Calculated properties

With r2SCAN meta-GGA, we obtain for C on Si's site next to a vacancy of Si in alpha-quartz SiO2 (P3221) (charge 0, C1 symmetry, local vibrational mode: the 3rd highest of 5, in a phonon gap) (remark: its lab check passed, but had no case like this; may depend on the cell's size and k-points) a harmonic wavenumber of 942 cm-1 and a harmonic wavenumber (¹⁸O in place of ¹⁶O at the defect's O) of 940 cm-1.
With HSE06 (relaxed in HSE06), we obtain for missing oxygen atom in a low-density amorphous InGaZnO₄ network of 5.53 g/cm³ (sample #2 (168 atoms), Fermi level at the CBM, relative to ½O₂) (remark: a learned potential made the glass; not checked against measurements) a formation energy at the most stable site (charge +2) of 2.67 eV and a formation energy at the most stable site (charge 0) of 2.74 eV.
Calculations on the reaction [C2H3O2]* + Mo(CO)6 → [C2H3O2]Mo(CO)5* + CO at a full inhibitor layer of acetic acid (bound by AcOH + NH2* → C2H3O2* + NH3; 4.3 per nm²) on a-Si₃N₄ slab terminated by NH₂ (4.3 nm⁻²) and NH (4.3 nm⁻²) (surface cell area 1.16 nm²) with r²SCAN+rVV10 (remark: one patch of a glass that a learned potential made; the slab has a lower form) yield a Bader charge of the reacting O atom at the transition state of -1.24 e, a Bader charge of the reacting Mo atom at the transition state of 1.48 e and a Bader charge of the reacting C atom at the transition state of 1.13 e.
Calculations on the substitution step from [WO₂(C₂H₄NO₂)(OH)(H₂O)] + C₂H₅NO₂ to [WO₂(C₂H₄NO₂)(C₂H₅NO₂)(OH)] + H₂O in water (ligand, in any protonation state: glycinate) with ωB97M-V/SMD//B3LYP-D4 with 12 explicit outer waters plus a DLPNO-CCSD(T) correction found without them (remark: not checked against measurements, and ωB97M-V/SMD's mean absolute error on binding constants is 1.8 log units) yield a log10 of the equilibrium constant at 25 °C of -1.8.